{"compound": "the reaction Ir(CO)3* + AlH3Cl* → IrH(CO)3* + AlH2Cl* on Al/Ir-terminated IrAl(110)", "method": "r²SCAN+rVV10//rev-vdW-DF2", "remark": "this method puts whole depositions too far uphill; a bond is so stretched that an adsorbate may be little more than its pieces", "reaction energy for separately adsorbed reactants and products [eV]": -0.15}
{"compound": "bare C54-TiSi2(001)", "system": "reaction [C4H9O3P]H* + HfCl4 → [C4H9O3P]HfCl3* + HCl at a full inhibitor layer of butylphosphonic acid (bound by BuPO3H2 → PC4H10O3* + H*; 3.8 per nm²), 1.57 nm² cell", "method": "optB88-vdW//r²SCAN+rVV10", "remark": "not checked against measurements; a chelated product may be lower; the slab has a lower form", "adsorbed-product state energy with respect to the isolated reactants [eV]": -0.86, "overall reaction energy, separated reactants to separated products [eV]": -0.97}
{"compound": "surface reaction CHCHCHCH* + O* ⟶ CHCHCHC* + OH* on the Ru(0001) slab", "method": "RPBE//rev-vdW-DF2", "remark": "not checked against measurements", "reaction energy for separately adsorbed reactants and products [eV]": 0.32}
{"compound": "the reaction Mo(NH)I* + H* → Mo(NH)* + HI* on Mo/N-terminated β-Mo2N(001)", "method": "RPBE//rev-vdW-DF2", "remark": "this method puts whole depositions too far uphill; the program warned about an electronic state", "reaction energy for separately adsorbed reactants and products [eV]": 2.63}
{"compound": "clean GaN(10-10)", "system": "etch step *GaCl + Cl2(g) → *GaCl-Cl + Cl (on 1 N) (Cl2 splitting its Cl-Cl bond; once the site has reacted with 1 Cl2), in-plane supercell area: 0.99 nm2", "method": "r²SCAN+rVV10", "remark": "not checked against measurements; other bonds change too; the product is barely a minimum; the product isn't quite the equation's", "E(product) − E(separated reactants) [eV]": -2.41}
{"compound": "methylated a-SiO2 (SiOCH model) with 2.8 Si-CH3 and 1.4 OH per nm²", "system": "reaction MeSH → SMe* + H* (by S-H scission, opening one of the surface's Si-O bonds; MeSH = methanethiol), 1.45 nm² periodic slab model", "method": "rev-vdW-DF2//r²SCAN+rVV10", "remark": "not checked against measurements; one patch of a glass that a learned potential made; the slab may have a lower form", "adsorbed-product state energy with respect to the isolated reactants [eV]": -0.11}
{"compound": "splitting of surface-bound CH3CHC into surface-bound CH2CHC and one hydrogen adatom on the nickel/silicon-terminated (010) face of NiSi (b the shortest axis, c the longest)", "method": "rev-vdW-DF2", "remark": "not checked against measurements", "reaction energy for separately adsorbed reactants and products [eV]": -0.23}
{"compound": "bond scission of adsorbed CH3O that gives CH3* and O* on cobalt (0001)", "method": "RPBE//rev-vdW-DF2", "remark": "not checked against measurements", "reaction energy for separately adsorbed reactants and products [eV]": -0.25}
{"compound": "bond scission of adsorbed AlH3I that gives AlH2I* and H* on copper (111)", "method": "optB88-vdW//rev-vdW-DF2", "remark": "this method puts whole depositions too far uphill; a bond is so stretched that an adsorbate may be little more than its pieces", "reaction energy for separately adsorbed reactants and products [eV]": -0.24}
{"compound": "splitting of CH2C(O)CHCHCHCHCH* into co-products CH2C(O)CHCHCH* and C2H2* on the (110) face of molybdenum", "method": "RPBE//rev-vdW-DF2", "remark": "not checked against measurements", "reaction energy for separately adsorbed reactants and products [eV]": -0.94}
{"compound": "splitting of SiCl3CH3* into co-products CH3* and SiCl3* on the (111) face of iridium", "method": "r²SCAN+rVV10//rev-vdW-DF2", "remark": "not checked against measurements", "reaction energy for separately adsorbed reactants and products [eV]": -1.24}
{"compound": "porous OSG (SiCOH) with CH3/Si = 2/3 (Si27C18O45H54 cell)", "system": "reaction Si-O + NH3 → Si-NH2 + H-O of one molecule with one Si-O bond, lowest obtained in a survey of bonds of the same type", "method": "r²SCAN+rVV10", "remark": "this method missed its lab check on reaction energies; the glass is a bond-switching model", "energy of reaction from the separated gas molecule and glass, negative when energetically favored [eV]": 0.13}